Simulation summary

When the reaction In(acac)* + 2 F* → In vacancy + InF2(acac)(g) at a top In atom (originally bonded to 3 O and 3 F) on fluorinated bixbyite In2O3(111) with 3.4 F/nm² (1.78 nm² slab cell) is calculated with rev-vdW-DF2//r2SCAN+rVV10 (remark: not checked against measurements; a state may be metastable), the desorption energy of the volatile etch product is 4.91 eV.
When the aqueous cleavage of the Sc-N bond of Sc(OH)2(H2O)-NHSc(OH)2(H2O) (a cluster model of ScN) by HF2⁻ (3 further explicit waters, etchant at 1 mol/L, a path on which the metal first binds the new group) is calculated with LC-ωPBE-D3(BJ)/SMD//B3LYP-D4 (remark: this method missed its lab check; includes the metal's uptake of water; the metal may hold too few waters; forms with a further bridge, which can be much lower, were left out), the relative Gibbs energy of the pre-reactive complex (25 °C, separated reactants as zero) is -66.2 kJ mol⁻¹, the Gibbs energy of activation Δ‡G for TS1 measured from the isolated reactants (formation of the Sc-F bond, 25 °C) is -43.2 kJ mol⁻¹, the relative Gibbs energy of intermediate 1 (bond intact, new group other than H2O on the metal center, 25 °C, separated reactants = 0) is -97.0 kJ mol⁻¹, the ΔG of TS2 vs. separated reactants (Sc–F formation, 25 °C) is -55.1 kJ mol⁻¹, the Gibbs free energy of the second intermediate (bond intact, new non-water ligand on the metal) relative to the separated reactants at 25 °C is -116.0 kJ mol⁻¹ and the free energy of the third transition state (Sc-N bond breaking with hydrogen transfer) with respect to the isolated reactants at 25 °C is -65.9 kJ mol⁻¹.
When the reaction Si-OH + HF → Si-F + H2O of one molecule with one Si-OH bond in amorphous SiO2 with one OH group to six Si (modelled as Si36O75H6) (at one 1.61 Å bond picked as typical, with the attacked Si bonded to 4 O, and the leaving O to 1 H and 1 Si at an angle of 124° to the bond, in the product) is calculated with r2SCAN+rVV10 (remark: the glass is a bond-switching model), the atoms-in-molecules (AIM) charge on the Si undergoing attack is 3.28 e and the Bader charge on the F atom of the molecule is -0.85 e.
When Fe on Al's site in alpha-Al2O3 in R-3c (charge +1, spin 1, about C1 symmetry, nucleus: O with 1 Fe at 1.87 Å and 3 Al at 1.88 to 2.03 Å, 1.87 Å from the atom with the most spin, the higher in isotropic coupling's size of 2 such) is calculated with DFT-HSE06, the ¹⁷O isotropic hyperfine coupling constant is -1.19 MHz, the axial component of the ¹⁷O hyperfine tensor, (A∥ − A_iso)/2 is -5.40 MHz, the nuclear quadrupole coupling constant of ¹⁷O is -4.90 MHz, the quadrupolar asymmetry parameter η_Q is 0.45, the spin density integrated over the atom's Voronoi cell is 0.000 electrons and the spin-up minus spin-down p occupation in the atom's PAW sphere is -0.005 electrons.
When an isolated Kr⁰–Hf⁰ atom pair (state: lowest found, energy reference: free atoms) is calculated with scalar-relativistic Hartree-Fock (remark: not checked against measurements; lacks spin-orbit coupling, which matters here), the interaction energy at a separation of 1.8 Å is 12.30 eV, the interaction energy at a separation of 2 Å is 6.421 eV, the interaction energy at a separation of 2.2 Å is 3.489 eV, the interaction energy at a separation of 2.4 Å is 2.019 eV, the interaction energy at a separation of 2.6 Å is 1.265 eV and the interaction energy at a separation of 2.8 Å is 0.851 eV.
We ran HSE06 on r2SCAN+rVV10 geometries on Pca2₁ ZrO2 with 3.12% Sr on cation sites, compensated by vacancies on 1.56% of O sites (film orientation (111), biaxial strain -1%, one Zr31SrO63 SQS, switching path: uniform, via Pbcm, oxygen through the cation planes) and found that its theoretical bandgap energy (at the transition state) is 4.9 eV.
We ran PBE0-D3(BJ)//ωB97X-D3(BJ) on the gas-phase ion-pair formation e⁻ + MoO2(OMe)2 → MoO2(OMe)⁻ + OCH3⁺ (rearranged) + e⁻ (remark: not checked against measurements) and found that its 0 K thermochemical limit for the reaction is 9.70 eV.
When the reaction O-H* + AlMe3 → O-AlMe2* + CH4 (AlMe3 = trimethylaluminium) on amorphous SiO2 with 4.1 OH per nm² (1.45 nm² cell, gas at 10 Pa) is calculated with transition-state theory on r2SCAN+rVV10 (remark: this method missed its lab check on sticking probabilities; one patch of a glass that a learned potential made; the slab has a lower form), the log10(net TOF / s⁻¹) at 150 °C, without competing reactions is 4.5, the log10(net TOF / s⁻¹) at 250 °C, without competing reactions is 4.4, the log10(net TOF / s⁻¹) at 350 °C, without competing reactions is 4.4 and the log10(net TOF / s⁻¹) at 450 °C, without competing reactions is 4.3.